Calculated properties

[r2SCAN+D3(BJ)] C16H48Ge4In2P2 (P-1): volume = 10.2 Å³ per atom
[r2SCAN+rVV10] HfPtS8Sn2 (P3m1), +1.2% isotropic strain within the (0001) plane: volume = 22.3 Å³ per atom